Within DFT-PBEsol, wurtzite Zn0.67Mg0.33O with In on 8.33% of the cation sites and compensating vacancies on 4.17% of the cation sites (stress-free, one quasi-random Zn26Mg16In4O48 cell) (remark: not checked against measurements) is found to have a lattice parameter a of 3.327 Å and a c of 5.000 Å.

Within HSE06 on r²SCAN geometries, an O atom (bonded to 3 In; to 4 In without the defect; 2.29 Å from the defect) at interstitial H (charge +1; as a hydroxyl; nearest metals In at 2.5 Å, In at 2.6 Å, In at 2.7 Å, In at 2.9 Å and In at 3.1 Å) in amorphous In-Ga-Zn oxide (In:Ga:Zn = 10:1:1) (remark: such values missed their lab check; a learned potential made the glass; includes a lasting rearrangement of the glass) is found to have a nuclear quadrupole coupling constant C_Q of ¹⁷O of -2.92 MHz.

the aqueous cleavage of the Ge-Si bond of Ge(GeH3)(SiH3)(OH)-SiH3 (a cluster model of SiGe) by water (3 further explicit waters, in pure water, direct path with no adduct) was studied in LC-ωPBE-D3(BJ)/SMD//B3LYP-D4 (remark: this method missed its lab check; ωB97M-V's barriers for Ge and SiGe are far above those from measured etch rates), where its effective activation Gibbs energy at 25 °C (maximum rise above the lowest preceding minimum, reactants included) equals 175.9 kJ mol⁻¹ and its log10 of the Eyring rate constant per bond (s⁻¹) in pure water at 25 °C equals -18.0.

the acid dissociation [MoO₂(H₃SiO₄)(OH)(H₂O)₂] ⇌ [MoO₃(H₃SiO₄)]⁻ + H⁺ + 2 H₂O in water (ligand, in any protonation state: silicate) was studied in ωB97M-V/SMD//B3LYP-D4 with 12 explicit outer waters (remark: this method missed its lab check; the method's mean absolute error on like measurements is 1.6 log units), where its acid dissociation constant (pKa) at 25 °C equals 2.0 and its Δ_rG⦵(25 °C) equals 11.3 kJ mol⁻¹.

The etch step (*Si)CF3 → *SiF + CF2(g) (CF2 leaving; once the site has reacted with 2 F2; C in place of the reacting Si atom) on Si(100)-(2×1), with one F on each dimer atom (1.18 nm² cell) was studied in HSE06-D3(BJ)//r²SCAN+rVV10 (remark: its k-points omit Γ, so the gap may be too wide; may include the relief of strain in an etched pit; other bonds change too), where its theoretical electronic band gap of the thin slab model at the end of the step, including surface states, with any evolved gas removed equals 2.03 eV, its vacuum-referenced energy of the slab's highest occupied state after reaction and desorption of any volatile product equals -7.20 eV and its slab LUMO energy vs. vacuum after reaction, with any gas-phase product removed equals -5.17 eV.

the elementary step CH₃O* + * → HCHO* + H* on Mo₃Si(110) with Si termination was studied in r²SCAN+rVV10//rev-vdW-DF2 (remark: the same calculation in rev-vdW-DF2 missed its lab check), where its E_a from the adsorbed reactant equals 1.23 eV.

Within DD-RSH-CAM, an iridium-on-yttrium substitution in C-type Y₂O₃ (Wyckoff 8a site, 6-fold coordinated by O, mean neighbour distance 2.28 Å) is found to have a nearest-neighbour distance d_NN of Ir (neighbour: O), charge 0 of 2.14 Å, a magnitude of the Ir displacement from its lattice site for defect charge 0 of 0.00 Å, a nearest-neighbour distance d_NN of Ir (neighbour: O), charge -1 of 2.18 Å, a magnitude of the Ir displacement from its lattice site for defect charge -1 of 0.00 Å, a nearest-neighbour distance d_NN of Ir (neighbour: O), charge -2 of 2.19 Å and a magnitude of the Ir displacement from its lattice site for defect charge -2 of 0.06 Å.

AsH₃ adsorbate on a dried a-SiO₂ slab with strained, exposed Si and 1.4 free OH groups/nm² (non-dissociative adsorption, θ = 0.69 nm⁻²) was studied in HSE06-D3//r²SCAN+rVV10 (remark: the same calculation in r2SCAN+rVV10 missed its lab check; one small patch, and a learned potential made the glass; the surface is metastable, as it has a lower form), where its adsorption energy, defined as E(adsorbate/surface) − E(surface) − E(free adsorbate) equals -0.50 eV.